Calculated properties

## H interstitial near the Si(001) interface with SiO2, 0.5 Å into the Si from interface 1, bonded to 2 Si at charge +1, bonded to 1 Si at charge -1
hybrid DFT (HSE06) results
remark: one site in one model; its depth differs with its charge
net spin moment (charge state +1): 0.00 μB
length of the H atom's shortest bond, to Si (charge state +1): 1.593 Å
intrinsic atomic orbital (IAO) charge of the H atom (charge state +1): -0.17 e

## interstitial Zn near the interface of amorphous Al2O3 on amorphous InGa3Zn2O8, 4.7 Å into the amorphous InGa3Zn2O8 from interface 2, bonded to 5 O at charge +2
hybrid DFT (HSE06) results
remark: one site in one model; the defect moves or rebonds away from this site
net spin moment (charge state +2): 0.00 μB
length of the Zn atom's shortest bond, to O (charge state +2): 1.948 Å
intrinsic atomic orbital (IAO) charge of the Zn atom (charge state +2): 1.55 e

## H interstitial near where Si3N4 meets the (1-100) face of GaN, 3.4 Å into the amorphous Si3N4 from interface 2, bonded to 1 N at charge +1, bonded to 1 Si at charge -1
hybrid DFT (HSE06) results
remark: one site in one model
net spin moment (charge state +1): 0.00 μB
length of the H atom's shortest bond, to N (charge state +1): 1.033 Å
intrinsic atomic orbital (IAO) charge of the H atom (charge state +1): 0.33 e

## Si on C's site near the interface of nitrided SiO2 on 4H-SiC(11-20), 5.3 Å into the 4H-SiC from interface 2, at a site bonded to 4 Si
hybrid DFT (HSE06) results
remark: one site in one model
net spin moment (charge state +2): 2 μB
length of the Si atom's shortest bond, to Si (charge state +2): 2.166 Å
intrinsic atomic orbital (IAO) charge of the Si atom (charge state +2): 0.01 e
largest Hirshfeld spin of one atom, on Si (charge state +2): 0.43 μB

## missing sulfur atom with 2 added hydrogen atoms near the monolayer-MoS2/amorphous-Al2O3 interface, 1.5 Å into the monolayer MoS2 from interface 1
HSE06+D3(BJ) results
remark: one site in one model
net spin moment (charge state -1): 1 μB
largest Hirshfeld spin of one atom, on Mo (charge state -1): 0.70 μB

## O vacancy with added 2 H near the interface of SiO2 on Si0.5Ge0.5(001) strained to Si, 0.3 Å into the Si0.5Ge0.5 from interface 1
hybrid DFT (HSE06) results
remark: one site in one model
net spin moment (charge state +2): 0.00 μB

## single O2 molecule + free-standing graphene with an O-substituted divacancy (4 rim atoms replaced by O), in its physisorption well
RPBE-D3(0) on r2SCAN+rVV10 geometries results
net spin moment: 1.96 μB

## vacant O site near the boundary between non-crystalline HfO2 and non-crystalline Al2O3, 4.1 Å into the amorphous HfO2 from interface 1, at a site bonded to 3 Hf
hybrid DFT (HSE06) results
remark: one site in one model
net spin moment (charge state -1): 1 μB
shortest distance across the vacancy, Hf-Hf (charge state -1): 3.39 Å
largest Hirshfeld spin of one atom, on Hf (charge state -1): 0.36 μB